First-principles data

When the neutral point defect Hf_Ti (next to 6 N) in Hf2Ti2CN3 (R3m, No. 160) (32-atom supercell, elemental reference states) is calculated with r2SCAN, the defect formation energy is -0.16 eV.

We ran HSE06+D3(BJ) on the neutral point defect Te_S (site 1 of 3) in Ga4TeS3 (P3m1, No. 156) (32-atom supercell, elemental reference states) (remark: doubtful: it includes the strain energy of another functional's geometry) and found that its defect formation energy is 0.83 eV.

We ran r²SCAN+SOC on the neutral point defect V_Al (6-fold site) in Sr5Al5Sn (P-6m2, No. 187) (44-atom supercell, elemental reference states) and found that its defect formation energy is 1.63 eV.

We ran PET-MAD-S 1.6 (machine-learned potential) on the neutral point defect V_S (site 1 of 7) in Cd7HgS7Se (R3m, No. 160) (48-atom supercell, elemental reference states) and found that its defect formation energy is 3.06 eV.

We ran MACE-MPA-0 (machine-learned potential) on the neutral point defect As_i in Ga6NP2As3 (C2, No. 5) (36-atom supercell, elemental reference states) and found that its defect formation energy is 1.88 eV.

When the neutral point defect V_Sr in SrAu2AgZn2 (P-3m1, No. 164) (36-atom supercell, elemental reference states) is calculated with BLYP (remark: doubtful: it includes the strain energy of another functional's geometry), the defect formation energy is 3.37 eV.

When the neutral point defect V_Zn (next to 3 Se and 1 Te) in Zn5Se2Te3 (Imm2, No. 44) (30-atom supercell, elemental reference states) is calculated with HSE06 (remark: doubtful: it includes the strain energy of another functional's geometry), the defect formation energy is 3.67 eV.

When the neutral point defect Zr_Mg (site 4 of 5) in CaMg14Zr (P4/mmm, No. 123) (32-atom supercell, elemental reference states) is calculated with HSE06 (remark: doubtful: it includes the strain energy of another functional's geometry), the defect formation energy is 0.27 eV.

When the neutral point defect H_i in Mn6N (C2/m, No. 12) (28-atom simulation cell, Mn-rich chemical potentials) is calculated with vdW-DF-cx (remark: doubtful: it includes the strain energy of another functional's geometry), the defect formation energy is 0.30 eV.

When the neutral point defect Pd_i in Ti2Pd2InSb (Fdd2, No. 43) (24-atom supercell, elemental reference states) is calculated with PBEsol, the defect formation energy is -0.14 eV.

When a neutral P-on-In antisite (site 2 of 3) in In3GaP4 (I212121) (32-atom cell, from the pure elements) is calculated with PBEsol+D3(BJ) (remark: doubtful: it includes the strain energy of another functional's geometry), the defect formation energy is 2.34 eV.

When the neutral point defect V_Cu (site 1 of 2) in Cu2InAlS2Se2 (C2, No. 5) (32-atom supercell, elemental reference states) is calculated with r²SCAN+D3(BJ), the defect formation energy is 0.62 eV.

When the neutral point defect V_Ga in a sheet of GaSF (48-atom supercell, elemental reference states) is calculated with MACE-MPA-0 (machine-learned potential), the defect formation energy is 5.22 eV.

When the neutral point defect Ti_Nb in HfTi4NbN6 (P4mm, No. 99) (48-atom supercell, elemental reference states) is calculated with PET-OMat-S (machine-learned potential), the defect formation energy is -1.86 eV.

When a neutral Sn-on-Si antisite (site 4 of 5) in Sn7Si5 (Pm) (24-atom cell, Si-rich) is calculated with SevenNet-l3i5 (machine-learned potential), the defect formation energy is -0.34 eV.

When a neutral Rh vacancy in MgRh2NiC (P4/mmm) (30-atom cell, from the pure elements) is calculated with SevenNet-0 (machine-learned potential), the defect formation energy is 0.97 eV.

We ran PET-OMat-S (machine-learned potential) on the neutral point defect V_Se in a sheet of Ta5Se2 (28-atom simulation cell, Se-rich chemical potentials) and found that its defect formation energy is 2.61 eV.

We ran PBEsol on the neutral point defect Mg_In (site 2 of 5) in MgLa3In12 (P4/mmm, No. 123) (32-atom supercell, elemental reference states) and found that its defect formation energy is -0.11 eV.

When the neutral point defect N_i in In3GaN4 (P-4m2, No. 115) (32-atom supercell, elemental reference states) is calculated with r2SCAN, the defect formation energy is 3.63 eV.

When the neutral point defect Sn_Se in NaCl-type SnSe (32-atom simulation cell, Sn-rich chemical potentials) is calculated with MACE-MPA-0 (machine-learned potential), the defect formation energy is 0.59 eV.

We ran r2SCAN on a neutral Mo vacancy (14-fold site) in Ti2TaMo6 (C2/m) (27-atom cell, from the pure elements) and found that its defect formation energy is 3.68 eV.

When the neutral point defect V_Cu in SrCuTiH6 (F-43m, No. 216) (36-atom supercell, elemental reference states) is calculated with PBEsol, the defect formation energy is 0.81 eV.

We ran LDA on the neutral point defect H_i in La5Ga2Sn (I4/mcm, No. 140) (32-atom supercell, elemental reference states) (remark: doubtful: it includes the strain energy of another functional's geometry) and found that its defect formation energy is -1.01 eV.

We ran PET-MAD-S 1.6 (machine-learned potential) on the neutral point defect Ag_Au (next to 1 Ag and 7 In) in Au3Ag2In4 (P3m1, No. 156) (36-atom supercell, elemental reference states) and found that its defect formation energy is 0.75 eV.